First-principles data

Q: What does PBEsol give for Hf4 In5 Zn2 [No. 10]?
A: The isotropic aggregate V_S is 2.356 km s⁻¹ and the Debye temperature Θ_D from the average sound velocity is 287.6 K.

Task: estimate the Stillinger-Weber (force field) result for Hg2 S2 Se2 Te1 Zn3 [No. 6].
Answer: isotropic aggregate V_S 2.130 km s⁻¹ and Debye temperature Θ_D from the average sound velocity 243.8 K

Q: What does PBEsol give for Cd1 Hg6 S5 Se1 Te1 [No. 8]?
A: The isotropic aggregate V_S is 1.427 km s⁻¹ and the Debye temperature Θ_D from the average sound velocity is 159.9 K.

Q: What does HSE06 give for Ag1 Cu1 Sr2 Zn1 [No. 8]?
A: The isotropic aggregate V_S is 1.690 km s⁻¹ and the Debye temperature Θ_D from the average sound velocity is 187.1 K.

Q: What does r2SCAN give for Yb2Pd5Pt [I4/mmm]?
A: The isotropic aggregate V_S is 1.927 km s⁻¹ and the Debye temperature Θ_D from the average sound velocity is 251.0 K.

Task: estimate the r2SCAN result for Pt3 Sc2 Zn3 Zr1 [No. 38].
Answer: isotropic aggregate V_S 1.730 km s⁻¹ and Debye temperature Θ_D from the average sound velocity 225.4 K

Q: What does MACE-MPA-0 (machine-learned potential) give for Ba1 S2 Sr2 Te1 [No. 9]?
A: The isotropic aggregate V_S is 2.377 km s⁻¹ and the Debye temperature Θ_D from the average sound velocity is 243.8 K.

Task: estimate the PET-OMAD-S (machine-learned potential) result for Bi1 Ca4 N2 Sb1 Zn2 [No. 139].
Answer: isotropic aggregate V_S 3.102 km s⁻¹ and Debye temperature Θ_D from the average sound velocity 377.7 K

Q: What does PBEsol give for Ag1 Ca1 La1 Te3 [No. 11]?
A: The isotropic aggregate V_S is 1.879 km s⁻¹ and the Debye temperature Θ_D from the average sound velocity is 200.0 K.

Q: What does MACE-MPA-0 (machine-learned potential) give for ZnCdSnGeAs4 [P1]?
A: The isotropic aggregate V_S is 1.940 km s⁻¹ and the Debye temperature Θ_D from the average sound velocity is 217.8 K.

Q: What does PBEsol give for FeCoSi [P-62m]?
A: The isotropic aggregate V_S is 3.456 km s⁻¹ and the Debye temperature Θ_D from the average sound velocity is 516.4 K.

Q: What does r2SCAN give for BeZnTeS [Cm]?
A: The isotropic aggregate V_S is 2.866 km s⁻¹ and the Debye temperature Θ_D from the average sound velocity is 344.3 K.

Q: What does MACE-MPA-0 (machine-learned potential) give for Rb4Cd4O2SeS3 [P1]?
A: The isotropic aggregate V_S is 1.634 km s⁻¹ and the Debye temperature Θ_D from the average sound velocity is 180.9 K.

Task: estimate the PBEsol result for Au1 Cu2 Zn1 [No. 47].
Answer: isotropic aggregate V_S 1.787 km s⁻¹ and Debye temperature Θ_D from the average sound velocity 253.5 K

Q: What does PET-OMat-S (machine-learned potential) give for HfFe2Ni3 [Imm2]?
A: The isotropic aggregate V_S is 2.651 km s⁻¹ and the Debye temperature Θ_D from the average sound velocity is 377.2 K.

Task: estimate the PET-OMat-S (machine-learned potential) result for Nb2MoWPt2Al10 [Fmm2].
Answer: isotropic aggregate V_S 3.347 km s⁻¹ and Debye temperature Θ_D from the average sound velocity 443.2 K

Task: estimate the r2SCAN result for Cd1 Hg2 S2 Se4 Zn3 [No. 1].
Answer: isotropic aggregate V_S 1.879 km s⁻¹ and Debye temperature Θ_D from the average sound velocity 215.9 K

Q: What does PBEsol give for Pb2SeO4F2 [C2/c]?
A: The isotropic aggregate V_S is 1.536 km s⁻¹ and the Debye temperature Θ_D from the average sound velocity is 209.3 K.

Q: What does HSE06 give for Co3 O12 Te4 Zn1 [No. 2] (remark: not the ground state)?
A: The isotropic aggregate V_S is 2.810 km s⁻¹ and the Debye temperature Θ_D from the average sound velocity is 404.6 K.

Task: estimate the PBEsol result for Mg1 Pb3 S3 Se1 [No. 8].
Answer: isotropic aggregate V_S 2.078 km s⁻¹ and Debye temperature Θ_D from the average sound velocity 237.5 K

Task: estimate the PBEsol result for PbN3Br [Pnma].
Answer: isotropic aggregate V_S 1.659 km s⁻¹ and Debye temperature Θ_D from the average sound velocity 208.2 K

Task: estimate the PBEsol result for Ca2 S6 Sn1 Zr1 [No. 14].
Answer: isotropic aggregate V_S 2.966 km s⁻¹ and Debye temperature Θ_D from the average sound velocity 353.6 K

Task: estimate the r2SCAN result for Al3 In1 P2 Sb2 [No. 5].
Answer: isotropic aggregate V_S 3.048 km s⁻¹ and Debye temperature Θ_D from the average sound velocity 341.6 K

Task: estimate the EAM (force field) result for Co1 Ni12 Pd1 Pt2 [No. 42].
Answer: isotropic aggregate V_S 2.393 km s⁻¹ and Debye temperature Θ_D from the average sound velocity 355.2 K